Computed values

When KHBr2 [R-3m] is calculated with DFT (PBEsol), the theoretical electronic band gap is 4.58 eV. We ran MACE-MPA-0 (machine-learned potential) on Ba2ZrTaO6 [P4/mmm] and found that its single-crystal elastic constant C44 is 65.85 GPa, its polycrystalline Poisson's ratio ν (Hill average) is 0.284, its longitudinal wave speed c_L in a polycrystal is 5.877 km/s, its transverse elastic wave velocity in the polycrystal is 3.229 km/s and its θ_D from the mean sound velocity is 436.8 K. When Ca2Ru4Ge2AsP [Amm2] is calculated with hybrid DFT (HSE06), the DOS within ~0.4 eV of E_F is 0.331 states/eV per atom, the Hill-averaged shear modulus G_H is 75.42 GPa, the E_Hill is 186.8 GPa, the ω_max(Γ) of the simulation cell is 391.4 cm^-1, the alloy formation enthalpy from the I4mm parent compounds CaRu2GeAs and CaRu2GeP is -0.501 meV atom⁻¹ and the polycrystalline Poisson's ratio ν (Hill average) is 0.239. When CaZnGa2Al [I-4m2] is calculated with BLYP, the mean atomic volume is 20.8 Å3/atom.